DFT results

Nb2TaVSi4Sb4 [I4mm, no. 107]
functional: PET-OMat-S (machine-learned potential)
lowest zone-centre optic mode frequency (negative when imaginary): 106.5 cm-1

C10H4I2N4S4 [P2_1/c, no. 14]
functional: rVV10
lowest zone-centre optic mode frequency (negative when imaginary): 29.06 cm-1

ZnIn2SnN4 [Pm, no. 6]
functional: PET-MAD-S 1.6 (machine-learned potential)
lowest zone-centre optic mode frequency (negative when imaginary): 84.16 cm-1

BiSO [I4/mmm, no. 139]
functional: GGA-PBEsol
lowest zone-centre optic mode frequency (negative when imaginary): 59.95 cm-1

Hf2ZrW3N6 [P-62m]
functional: PET-OMat-S (machine-learned potential)
lowest zone-centre optic mode frequency (negative when imaginary): 128.6 cm-1

Mg3GeS2Se2 [Cmmm, no. 65]
functional: PET-OMat-S (machine-learned potential)
lowest zone-centre optic mode frequency (negative when imaginary): 42.96 cm-1

ordered Hg0.25Mg0.75Se0.75Te0.25 [P3m1, no. 156]
functional: PET-OMat-S (machine-learned potential)
lowest zone-centre optic mode frequency (negative when imaginary): 24.52 cm-1

SmFeSn [P4/nmm, no. 129]
functional: PET-OMat-S (machine-learned potential)
lowest zone-centre optic mode frequency (negative when imaginary): -51.37 cm-1

Nb2Mn3Pt [P6_3/mmc, no. 194]
functional: PET-OMat-S (machine-learned potential)
lowest zone-centre optic mode frequency (negative when imaginary): 74.17 cm-1

FePd2Ni [P2/m]
functional: EAM (force field)
lowest zone-centre optic mode frequency (negative when imaginary): 76.07 cm-1

CaWMnP2 [I-4m2, no. 119]
functional: PET-OMat-S (machine-learned potential)
remark: doubtful: it relaxed to a cell whose proportions differ from the given one's by over 8%
lowest zone-centre optic mode frequency (negative when imaginary): 122.6 cm-1

CaYCu2Ga4 [Amm2, no. 38]
functional: PET-MAD-S 1.6 (machine-learned potential)
lowest zone-centre optic mode frequency (negative when imaginary): 88.24 cm-1

TiFe2Si3 [Cmmm, no. 65]
functional: LDA
lowest zone-centre optic mode frequency (negative when imaginary): 125.5 cm-1

C5FeS5 [C2/c, no. 15], at 4 GPa
functional: rVV10
lowest zone-centre optic mode frequency (negative when imaginary): 26.00 cm-1

Hf4PbC2As [P-6m2]
functional: PET-OMat-S (machine-learned potential)
lowest zone-centre optic mode frequency (negative when imaginary): 54.28 cm-1

Cu3IrCd8 [Pm-3m, no. 221]
functional: GGA-PBEsol
lowest zone-centre optic mode frequency (negative when imaginary): 66.28 cm-1